DFT results

Crystal & System & Method & Remark & Result \\
\hline
CH3CH(CH3)NH adsorbed on Co/Si-terminated CoSi2(110) & - & r²SCAN+rVV10//rev-vdW-DF2 & the same calculation in rev-vdW-DF2 missed its lab check & formation energy (against CH4(g), NH3(g) and H2(g)) 0.77 eV \\
NiCl* on Si-precovered Ni-terminated δ-Ni$_{2}$Si(100) (cell axes ordered b < a < c, 15.3 Si per nm²) & 1.05 nm² cell & rev-vdW-DF2 & this method missed its lab check on clean surfaces; a bond is so stretched that an adsorbate may be little more than its pieces & formation energy (against Ni(s), HCl(g) and H2(g)) -1.44 eV; change in adsorption energy from the clean surface (positive if weaker) -0.09 eV \\
an O vacancy near the interface of SiO2 on Ge(001) & 5.3 Å into the amorphous SiO2 from interface 2, at a site bonded to 2 Si, Fermi level at the VBM of Ge, against O2 molecules & HISS & one site in one model; not checked against measurements & formation energy (charge +2) 8.82 eV; formation energy (charge +1) 8.30 eV; formation energy (charge 0) 5.45 eV \\
Al(C$_{2}$H$_{5}$)$_{3}$Cl/NiAl(100) (Al-terminated) & - & r²SCAN+rVV10//rev-vdW-DF2 & the same calculation in rev-vdW-DF2 missed its lab check & formation energy (against Al(s), CH4(g), HCl(g) and H2(g)) 1.16 eV \\
OCHC(C)CHO/Ir(100) adsorption system & - & RPBE//rev-vdW-DF2 & the same calculation in rev-vdW-DF2 missed its lab check & formation energy (against CH4(g), H2O(g) and H2(g)) 6.28 eV \\
SiH$_{2}$Cl adsorbed on Cl-precovered (9.5 nm⁻²) Si-terminated NiSi$_{2}$(111) & 1.15 nm² cell & r²SCAN+rVV10//rev-vdW-DF2 & the same calculation in rev-vdW-DF2 missed its lab check on clean surfaces; the surface itself rearranges; the layer rearranges into a higher form than its reference, and a lower one may exist & formation energy (against SiH4(g), HCl(g) and H2(g)) -0.21 eV; change in adsorption energy from the clean surface (positive if weaker) 1.43 eV \\
V_O defect in amorphous In-Ta oxide, In/Ta = 5/1 & mean over sites, Fermi level at the conduction band minimum, against ½O2 & HISS & a learned potential made the glass; not checked against measurements; single trapped electrons weren't searched, and may be lower in hybrids; some of its traps are shallow in r2SCAN, and may ionise in a larger cell; at some sites another trap is over 1 eV lower & formation energy (charge 0) 3.83 eV \\
Ni(CH2CHCH2)Cp adsorbed on Ni/Si-terminated NiSi(111) precovered with 2.6 H per nm² & 1.16 nm² cell & r²SCAN+rVV10//rev-vdW-DF2 & the same calculation in rev-vdW-DF2 missed its lab check on clean surfaces & formation energy (against Ni(CH2CHCH2)Cp(g)) -1.34 eV; change in adsorption energy from the clean surface (positive if weaker) 0.81 eV \\
Al(CH$_{3}$)$_{2}$ adsorbed on the CO-precovered (6.6 nm⁻²), Al/Co-terminated CoAl(110) surface & 0.91 nm² cell & optB88-vdW//rev-vdW-DF2 & the same calculation in rev-vdW-DF2 missed its lab check on clean surfaces & formation energy (against Al(s), CH4(g) and H2(g)) -0.39 eV \\
a Si vacancy near the interface of SiO2 on Si0.75Ge0.25(110) strained to Si & 6.7 Å into the Si0.75Ge0.25 from interface 1, at a site bonded to 2 Ge + 2 Si, Fermi level at the VBM of Si0.75Ge0.25, against Si & hybrid DFT (HSE06) & one site in one model; not checked against measurements & formation energy (charge +1) 3.79 eV; formation energy (charge 0) 3.49 eV; formation energy (charge -1) 4.04 eV; formation energy (charge -2) 4.86 eV; formation energy (charge -3) 6.14 eV \\
CH$_{3}$O adsorbed on CO-precovered Mo(110) with 7.1 CO per nm² & 1.12 nm² cell & RPBE//rev-vdW-DF2 & the same calculation in rev-vdW-DF2 missed its lab check on clean surfaces & formation energy (against CH4(g), H2O(g) and H2(g)) 0.53 eV; change in adsorption energy from the clean surface (positive if weaker) 0.23 eV \\
O interstitial in low-density amorphous InGaZnO$_{4}$ (4.75 g/cm³) & at a site where it rests at charge 0 as a peroxide ion, with O bonded to Ga at 1.90 Å, In at 2.28 Å, and O bonded to Zn at 2.15 Å, In at 2.25 Å, In at 2.26 Å, Fermi level at the conduction band minimum, against ½O2 & DFT (r2SCAN) & a learned potential made the glass; not checked against measurements, and a related check on crystals missed; one site in one model; includes a lasting rearrangement of the glass & formation energy (charge -2) -1.70 eV \\